At the r²SCAN level, tetragonal Y₂ScZnO (P4/mmm) (remark: metallic, and in good metals electrons carry most of the heat) shows a Pugh's ratio B/G of 1.42, a speed of longitudinal sound waves of 5.84 km s⁻¹, a speed of sound (transverse waves) of 3.52 km s⁻¹, an average sound speed v_avg of 3.89 km s⁻¹, a Debye temperature (ΘD) of 431 K and a minimum lattice thermal conductivity κ_min of 0.99 W m⁻¹ K⁻¹.

At the r²SCAN+U level, ErCrO4 (I41/a) shows a largest sphere-integrated spin magnetic moment (4f moments omitted) of 0.80 μ_B.

At the r²SCAN+SOC level, tetragonal CaTiO₃ (I4/mcm) shows a SOC-induced valence-band spin splitting of 0.00 meV, a k-linear spin-splitting coefficient of the valence band of 0.00 eV Å, a conduction-band spin splitting of 0.00 meV and a spin-splitting parameter α of the conduction band of 0.00 eV Å.

According to r²SCAN, tetragonal LaAlGe (I4₁md) has a mean Bader effective charge QB of La of 1.35 e, a mean Bader effective charge QB of Al of 0.90 e and a mean Bader effective charge QB of Ge of -2.24 e.

According to r²SCAN+rVV10, triclinic CdH₁₀C₈O₁₂ (P1̄) has a B0 of 31 GPa.

At the r²SCAN+U level, triclinic BiCrGeO₅ (P1̄) shows a V/N of 12.1 Å³ per atom.

At the r²SCAN+rVV10 shifted to the HSE06 gap level, orthorhombic Cs₂PdSeS (Imm2) shows a refractive index at 589 nm for light polarized along a of 3.01, an index of refraction for b-polarized light (589 nm) of 2.14 and a refractive index along the c axis at 589 nm of 2.50.

At the r²SCAN level, Sc4GeC2Sb (P-6m2) shows a width of the hyperbolic region of 0.29 eV and a ⟨ε2^inter⟩ (800–2500 nm) of 16.

According to r²SCAN+rVV10, cubic La₆ScSe₈ (Fm3̄m) has a G of 33.8 GPa, an E of 86.8 GPa, a Poisson's coefficient ν of 0.28, a volumetric mass density of 5.74 g/cm3, a bulk modulus of 67.1 GPa and a universal elastic anisotropy index of 2.2.

At the r²SCAN+U level, trigonal CsNaNpF₆ (P3̄1c) shows a Vzz(Cs) of -3.91 ×10²¹ V/m², an electric field gradient asymmetry η at the cesium nucleus of 0.00, a size of the Cs NMR quadrupolar coupling CQ of 0.325 MHz, a highest-frequency Cs NQR line of 0.070 MHz, a Vzz(Na) of 0.18 ×10²¹ V/m² and an electric field gradient asymmetry η at the sodium nucleus of 0.00.

At the r²SCAN+rVV10 level, triclinic Li₂PbRuCl₈ (P1̄) shows a net magnetization of 0.00 Bohr magnetons per atom.

According to r²SCAN+rVV10, orthorhombic HgCd₂Se₂S (Cmc2₁) has a G of 13.9 GPa, an E of 38.4 GPa, a Poisson's coefficient ν of 0.39, a volumetric mass density of 6.21 g/cm3, a bulk modulus of 56.2 GPa and a universal elastic anisotropy index of 0.24.

At the r²SCAN level, Sc11Rh4Ga9 (Cmmm) shows a number of 3d electrons per scandium atom in filled states of 1.8, an EF-referenced center of mass of the occupied Sc 3d partial DOS of -2.01 eV, a number of 4d electrons per rhodium atom in filled states of 8.4, an EF-referenced center of mass of the occupied Rh 4d partial DOS of -2.86 eV, a number of 4s electrons per gallium atom in filled states of 1.2 and an EF-referenced center of mass of the occupied Ga 4s partial DOS of -6.52 eV.

At the r²SCAN level, tetragonal Mn₂IrPt₉ (P4/mmm) shows a total DOS at the Fermi energy calculated with SOC of 0.98 per eV per atom and an atomization energy per atom with SOC of 5.22 eV atom⁻¹.

According to r²SCAN+rVV10, monoclinic Ti₂NbSe₆ (C2/m) has an Im ε_inter at ħω = 3 eV of 6.4 and an Im ε_inter at ħω = 5 eV of 9.1.

According to r²SCAN, orthorhombic SrZn(AsO₄)(OH) (P2₁2₁2₁) has a Vzz(As) of 2.47 ×10²¹ V/m², an electric field gradient asymmetry η at the arsenic nucleus of 0.85, a size of the As NMR quadrupolar coupling CQ of 18.6 MHz and a highest-frequency As NQR line of 10.4 MHz.

According to r²SCAN, cubic YScNiRu (F4̄3m) has an Im ε_inter at ħω = 0.5 eV of 89, an Im ε_inter at ħω = 0.75 eV of 65, an Im ε_inter at ħω = 1 eV of 47, an Im ε_inter at ħω = 1.25 eV of 26, an Im ε_inter at ħω = 1.5 eV of 16 and an Im ε_inter at ħω = 2 eV of 11.

At the r²SCAN level, tetragonal Sc₂TiRh₅B₂ (P4/mbm) shows a wavelength at the reflectance minimum of 630 nm and a dip reflectance of 45 %.

According to r²SCAN+U, monoclinic NiVO₄ (Cm) has a B0 of 118 GPa.

At the r²SCAN level, monoclinic Na₃Ca₂OsO₆ (C2/m) shows a hydrostatic pressure coefficient of the energy gap of -8.6 meV/GPa, a theoretical V(dE_g/dV) of 0.71 eV, a theoretical hydrostatic deformation potential of the lowest direct gap (dE/d ln V) of 1.09 eV, a d ln M/d ln V of 0.01 and a bulk modulus of 82.4 GPa.

According to r²SCAN, monoclinic VFe₃As₄ (Pm) has a theoretical energy band gap of 0.00 eV.

According to r²SCAN, MgZr3PdPt2Al2 (Amm2) has an elastic stiffness C11 of 156 GPa, an elastic stiffness C12 of 143 GPa, an elastic stiffness C13 of 129 GPa, an elastic stiffness C22 of 205 GPa, an elastic stiffness C23 of 89.9 GPa and an elastic stiffness C33 of 219 GPa.

According to r²SCAN, Ti3VIn2 (P-3m1) has a size of the In NMR quadrupolar coupling CQ of 25.8 MHz and a highest-frequency In NQR line of 4.29 MHz.

At the r²SCAN level, tetragonal VPd₂Ag (P4/mmm) shows a V/N of 15.3 Å³ per atom.